DFT results

[HSE06] HfO2/SiO2 on strained Si0.75Ge0.25(001) with the in-plane lattice constant of Si, O atom (bonded to 2 Si at 1.64 to 1.68 Å with an angle of 143°; 5.7 Å from the defect's centre; 0.1 Å into the Si0.75Ge0.25 from the Si0.75Ge0.25/SiO2 interface at the channel's upper face) at interstitial H (charge -1; 1.4 Å into the amorphous SiO2 from the Si0.75Ge0.25/SiO2 interface at the channel's upper face) in a stack (remark: one small model of the interface; the alloy is an ordered stand-in): ground-state O partial charge from intrinsic atomic orbitals = -0.89 e
[RPBE + transition-state theory with r2SCAN vibrations] zirconium disilicide (Cmcm), 0.2 at.% Zr-rich (remark: the same calculation in r2SCAN missed its lab check on diffusion in compounds; a lower path may exist): activation energy for net-transport (non-tracer) diffusion of whole formula units along the b axis at 300 °C = 2.21 eV, log10 of the mass-transport (not tracer) diffusion coefficient of whole formula units in cm²/s at 100 °C along the b axis = -37.9, log10 of the mass-transport (not tracer) diffusion coefficient of whole formula units in cm²/s at 300 °C along the b axis = -27.4, log10 of the mass-transport (not tracer) diffusion coefficient of whole formula units in cm²/s at 400 °C along the b axis = -24.5
[LDA] polar orthorhombic Hf0.5Zr0.5O2 (space group 29) with cation-site Cd at 6.25% and compensating O vacancies on 3.12% of the O sublattice, zero pressure, one Hf15Zr15Cd2O62 SQS (remark: not checked against measurements): unit-cell dimension a = 5.197 Å, lattice constant b = 4.995 Å, cell length c = 5.053 Å
[B2GP-PLYP-D3(BJ)//ωB97X-D3(BJ)] gaseous GeCl3(OH), name: trichloro(hydroxy)germane (remark: not checked against measurements): vertical ionization energy = 11.90 eV, adiabatic ionization energy = 11.21 eV, vertical EA = 0.22 eV, adiabatic electron affinity (AEA) = 1.61 eV, vertical detachment energy of the anion = 3.43 eV
[PBEsol] 4-atom copper cluster on the (110) surface of silicon, each top Si atom capped by one H, not reacted with the substrate (remark: the same calculation in r2SCAN+rVV10 missed its lab check; rests on an intact structure that is metastable against reacting with the surface): energy of the heaped or upright form less the flat-lying form = -0.41 eV
[scalar-relativistic r2SCAN] Te–Hg pair (neutral atoms, isolated), minimum-energy electronic state among those found: energy of the highest occupied orbital at an internuclear distance of 2.6 Å = -5.42 eV
[ωB97M(2) with measured sublimation enthalpies and rev-vdW-DF2's formation energy of the solid] reaction Ni(acac)2(g) + 4 SiH2Cl2(g) → NiSi2(s) + 2 CH3C(O)CHCCH2(g) + 2 SiCl2(g) + H2(g) + 4 HCl(g) + 2 H2O(g), acac: acetylacetonate (remark: the same calculation in ωB97M-V missed its lab check): 298 K reaction enthalpy = 8.45 eV
[r2SCAN on HSE06 geometries] wurtzite GaN (P63mc), O on N's site next to a vacancy of Ga, charge 0, spin 1, about Cs symmetry, nucleus: O with 3 Ga at 1.90 to 1.91 Å, part of the defect, 3.61 Å from the atom with the most spin (remark: the ground state is unsure): nuclear quadrupole coupling constant of ¹⁷O = 5.61 MHz, spin-up minus spin-down electron count in the atom's Voronoi cell = 0.002 electrons
[scalar-relativistic PBE0] Br–In pair (neutral atoms, isolated), lowest potential curve found, separated-atom asymptote set to zero (remark: not checked against measurements): interatomic potential at 1.3 Å = 53.07 eV, interatomic potential at 1.4 Å = 34.55 eV, interatomic potential at 1.5 Å = 22.00 eV, interatomic potential at 1.6 Å = 13.39 eV, interatomic potential at 1.8 Å = 3.387 eV, interatomic potential at 2 Å = -1.256 eV
[LAK on r2SCAN geometries] amorphous Ga-Zn mixed oxide with a molar Ga-to-Zn ratio of 2:1, O atom (bonded to 3 Ga; 3.91 Å from the defect) at an O vacancy holding two H (charge 0; as two H on metals; the missing O was bonded to 3 Ga; nearest metals Ga at 1.6 Å, Ga at 2.2 Å, Ga at 3.1 Å, Zn at 3.2 Å and Ga at 3.3 Å) (remark: such values missed their lab check; a learned potential made the glass): ¹⁷O NMR quadrupolar coupling parameter C_Q = 5.41 MHz
[HSE06 ΔSCF on r2SCAN geometries] low-density amorphous structure of InGaZnO4 at 4.75 grams per cubic centimetre, O atom (neighbours Ga at 1.80 Å (which has 4 O), Ga at 1.84 Å (4 O), Zn at 2.03 Å (4 O)), quenched structure 6, no defects (remark: not checked against measurements; a learned potential made the glass): XPS chemical shift ΔEb of the O 1s level relative to its mean in the defect-free film = 0.14 eV
[transition-state theory on optB88-vdW//r2SCAN+rVV10 (no better than guessing on published processes)] bare W(110) vs. amorphous Si3N4, NH2 and NH densities 4.3 and 4.3 nm⁻², initial uptake of HfCl4 after the inhibitor 1,2,4-triazole (100 Pa; a full layer wherever it stays), P_prec = 10 Pa (remark: r2SCAN+rVV10 missed its lab check on sticking probabilities; first steps on ideal surfaces, not a film's selectivity; one patch of a glass that a learned potential made; the slab has a lower form; this approach missed its lab check on selectivity; uptake on Si3N4 may be too high; uptake on W(110) may be too high): base-10 logarithm of the uptake rate on W(110) relative to Si3N4 at 150 °C = 0.0, base-10 logarithm of the uptake rate on W(110) relative to Si3N4 at 250 °C = -0.1
[r²SCAN] In-Ga-Zn oxide (amorphous, 3:2:1 metal atomic ratio), O atom (bonded to 2 Ga and 1 Zn at 1.83 to 1.94 Å), quenched structure 2, no defects (remark: such values missed their lab check; a learned potential made the glass): ¹⁷O NMR quadrupolar coupling parameter C_Q = 4.64 MHz, quadrupolar asymmetry parameter ηQ = 0.40
[scalar-relativistic r2SCAN] an isolated pair of neutral Ar and Ge atoms, lowest electronic state found, spin-unrestricted: net unpaired electron count at an internuclear distance of 0.5 Å = 4, net unpaired electron count at an internuclear distance of 0.6 Å = 2, net unpaired electron count at an internuclear distance of 0.7 Å = 2, net unpaired electron count at an internuclear distance of 0.8 Å = 2, net unpaired electron count at an internuclear distance of 0.9 Å = 2, net unpaired electron count at an internuclear distance of 1 Å = 2
[HSE06-D3(BJ)//r2SCAN+rVV10] α-cristobalite SiO2(101) with 4.9 Si-H per nm², etch step (*O)3SiH + HCl(g) → (*O)2SiHCl + *OH (HCl breaking the Si-O back bond), simulation box with 1.63 nm² in-plane area: theoretical thin-slab energy gap before the reaction step, taking surface states into account = 8.43 eV, highest occupied level of the slab relative to the vacuum level before reaction = -8.94 eV, vacuum-referenced lowest unoccupied eigenvalue of the slab prior to the step = -0.51 eV, theoretical thin-slab band gap including surface states at the transition state = 7.06 eV, theoretical Eg of the thin slab with adsorbed products, surface states included = 7.75 eV
[RPBE] P at the Σ9 (114)[1-10] symmetric tilt grain boundary in fcc Rh, one solute atom per 1.23 nm² (remark: only its sign in r2SCAN was checked against measurements; the fracture surfaces are metastable): free-surface minus interface segregation energy per solute atom (Rice-Wang, negative = embrittling), with the solute at its as-cleaved surface site = -0.68 eV
[DD-RSH-CAM] 4H-silicon carbide, Ta(Si) center, at the 2a Wyckoff position with 4 C nearest neighbours, average distance 1.88 Å: d_min(Ta–C), q = +1 = 2.01 Å, Ta displacement from the ideal lattice site, charge state +1 = 0.05 Å, d_min(Ta–C), q = 0 = 2.03 Å, Ta displacement from the ideal lattice site, charge state 0 = 0.17 Å, d_min(Ta–C), q = -1 = 2.06 Å, Ta displacement from the ideal lattice site, charge state -1 = 0.29 Å
[r²SCAN] P at the Σ9 symmetric tilt boundary with GB plane (221) and tilt axis [1-10] in bcc Mo, substitutional at a Mo site 0.8 Å from the GB plane, one solute per 0.89 nm² (remark: this method missed its lab check): energy of the segregated solute minus that of the solute on a substitutional site in bulk Mo = -1.33 eV
[transition-state theory on r2SCAN+rVV10 (no better than guessing on published processes)] clean W(110) vs. SiOCH modelled as methylated a-SiO2 with 2.8 Si-CH3/nm² and 1.4 OH/nm², initial uptake of bis(ethylcyclopentadienyl)ruthenium after the inhibitor acetic acid (100 Pa; a layer with a one-molecule gap in each cell wherever it stays, which leaves SiOCH with none), P_prec = 10 Pa (remark: this method missed its lab check on sticking probabilities; first steps on ideal surfaces, not a film's selectivity; one patch of a glass that a learned potential made; the slab may have a lower form; this approach missed its lab check on selectivity; uptake on SiOCH may be too high; uptake on W(110) is rough): base-10 logarithm of the uptake rate on W(110) relative to SiOCH at 250 °C = 3.2, base-10 logarithm of the uptake rate on W(110) relative to SiOCH at 350 °C = 1.8
[LAK + Landauer transport] fcc Cu(001)/F/fcc Cu(001) junction with 7 F atoms per nm², stacking from bottom to top, close-packed rows parallel (remark: the same calculation in r2SCAN missed its lab check on sharp joins of pure metals; an idealized interface): specific resistance = 0.698 fΩ m², mean electron reflection probability = 43.6 %, Landauer–Büttiker conductance per unit area = 0.6249 ×10¹⁵ S/m²
[r2SCAN+rVV10] Ir 2-atom cluster supported on TiN(111) with a complete O layer occupying the next layer of N sites, most stable isomer lying flat on the surface (remark: an idealized termination): minimum Ir–Ir distance within the cluster = 2.29 Å, shortest distance to a surface O atom = 1.96 Å, Q_Bader of the cluster = 0.15 e, cluster-projected net spin moment, Hirshfeld scheme = 2.8 μ_B, adhesion energy relative to the free cluster frozen in its supported geometry (positive = bound) = 2.26 eV
[a collision-limit estimate on ωB97M-V//PBE0-D3(BJ)] gas-phase reaction Ba(Me-amd)2 → Ba(Me-amd) + Me-amd, Me-amd: N,N'-dimethylacetamidinato (remark: not checked against measurements): log10 of an upper bound on the high-pressure rate constant in s⁻¹ at 200 °C = -22.8, log10 of an upper bound on the high-pressure rate constant in s⁻¹ at 300 °C = -15.4, log10 of an upper bound on the high-pressure rate constant in s⁻¹ at 400 °C = -10.2
[one-shot HSE06 on r2SCAN+rVV10 orbitals and geometries] freestanding (111)-oriented Hf0.5Zr0.5O2 thin film 8 cation layers thick, cut from the ferroelectric orthorhombic Pca2_1 phase, 4 H2O adsorbed for every 45 Å² of each face, alternately stacked Hf and Zr planes, polar direction parallel to c (remark: not checked against measurements; some molecules are loosely bound and turn easily; sensitive to the arrangement of H): shift in bulk-based ionization potential from the bare-slab value (averaged over both surfaces) = -0.59 eV
[r2SCAN+rVV10] layered hexagonal AlN co-doped with 4.17 cat% Mg and 4.17 cat% Si, held flat, zero pressure, one Al44Mg2Si2N48 SQS: crystal volume per cation-sublattice site = 19.41 Å³, c/a ratio = 1.256